Calculated properties

PBE run on Ge2NiTi (space group Pmn21, no. 31) (remark: without LO-TO splitting) finished: highest phonon wavenumber at q = 0 (without LO–TO splitting) = 302 cm^-1
r²SCAN+SOC run on Ag, film with its surfaces parallel to the (0001) planes, approximately 7 Å thick, with Pd on the outermost Ag sites finished: E_vac − EF = 5.3 eV